First-principles data

formula	case	method	remark	result
m-ZrO$_2$ (111) slab in vacuum (P21/c, 5 cation layers)	surface loading of 1 HCl for every 49 Å² of each face	r²SCAN+rVV10	not checked against measurements	mean cation–O bond length for 4-coordinate O at the surface 2.21 angstrom; average Bader charge of 4-fold coordinated surface O -1.34 e; mean metal–ligand bond length of surface OH species attached to 2 metal centres 2.14 angstrom; average Bader charge of surface OH bonded to 2 cations -0.70 e
a free-standing (111) film of 5 cation layers cut from monoclinic (P21/c) HfO2	with 4 HF taken up on each face per 49 Å² cell	r²SCAN+rVV10	not checked against measurements	mean cation–O bond length for 4-coordinate O at the surface 2.18 angstrom; average Bader charge of 4-fold coordinated surface O -1.34 e; mean metal–ligand bond length of surface OH species attached to 2 metal centres 2.12 angstrom; average Bader charge of surface OH bonded to 2 cations -0.64 e; mean metal–ligand bond length of surface OH species attached to 3 metal centres 2.25 angstrom; average Bader charge of surface OH bonded to 3 cations -0.67 e
a free-standing (001) film of 6 cation layers cut from monoclinic (P21/c) Hf0.5Zr0.5O2	Hf and Zr in alternate planes, with 1 HCl taken up on each face per 27 Å² cell	r²SCAN+rVV10	not checked against measurements; sensitive to the arrangement of H	⟨d$_M$–O⟩ for μ_4-O at the lower-E$_{vac}$ surface 2.20 angstrom; mean Bader charge on O atoms coordinated by 4 cations on the lower-vacuum-level face -1.35 e; average bond length d of OH with 2 cation neighbors on the lower-vacuum-level side 2.13 angstrom; mean q$_{Bader}$ of OH bound to 2 cations (face with lower E$_{vac}$) -0.67 e